Simulation summary

rock salt ZnO with Sc on 12.5% of the cation sites and compensating vacancies on 6.25% of the cation sites, stress-free, one quasi-random Zn39Sc6O48 cell by r2SCAN+rVV10 => effective coordination number (ECN) of Sc 5.9, average bond length of Sc 2.107 Å, effective coordination number (ECN) of Zn 5.7, average bond length of Zn 2.116 Å, effective coordination number (ECN) of O 5.5, average bond length of O 2.117 Å